Computed values

formula, symmetry, functional, net magnetic moment μ [μB/atom]
Mg2 O3 V1, Immm, r²SCAN+U, 0.00
CdP2, P63/mmc, optB86b-vdW, 0.00
Rb2Zn2O3, C2/m, DFT (r2SCAN), 0.00
Ni4 Sr3 Zn4, I-43m, DFT (r2SCAN), 0.00